Calculated properties

Task: estimate the r2SCAN+rVV10 with HSE06 band edges result for substitutional O on the As site in rhombohedral strontium calcium arsenide SrCa8As6 [R-3].
Answer: emission bandwidth at room temperature for hole capture by a center of charge 0 0.44 eV

Task: estimate the hybrid DFT (HSE06) result for substitutional Nb on the Hf site in triclinic ordered Hf0.25Zr0.75O2 [P1].
Answer: emission bandwidth at room temperature for hole capture by a center of charge 0 0.66 eV

Task: estimate the r2SCAN with HSE06 band edges result for substitutional N on the O site in tetragonal barium hafnium titanium oxide Ba2HfTiO6 [P4mm] (1b (0.5, 0.5, 0.96)) (remark: further charges may be stable).
Answer: PL FWHM (300 K, electron capture, initial charge 0) 0.69 eV

Task: estimate the r2SCAN with HSE06 band edges result for a vacant K site in monoclinic K3VO3S [P21/m] (2e (0.72, 0.25, 0.22)) (remark: further charges may be stable).
Answer: PL FWHM (300 K, electron capture, initial charge 0) 0.53 eV

Q: What does r2SCAN with HSE06 band edges give for a vacant O site in triclinic bismuth tantalum oxide Bi3TaO7 [P-1] (2i site at (0.47, 0.38, 0.69))?
A: The emission bandwidth at room temperature for hole capture by a center of charge 0 is 0.63 eV.

Q: What does r2SCAN with HSE06 band edges give for substitutional C on the Sb site in hexagonal Ca3SbBO3 [P63/mmc]?
A: The PL FWHM (300 K, electron capture, initial charge 0) is 0.47 eV.

Task: estimate the r2SCAN with HSE06 band edges result for a S-on-Cd antisite in rhombohedral ordered Cd0.8Zn0.2S [R3m] (on the 3a site, fractional coordinates 0, 0, 0.2).
Answer: PL FWHM (300 K, electron capture, initial charge +1) 0.42 eV

Task: estimate the r2SCAN+rVV10 with HSE06 band edges result for substitutional Eu on the Sb site in orthorhombic InSbS3 [Pnma].
Answer: PL FWHM (300 K, electron capture, initial charge 0) 0.24 eV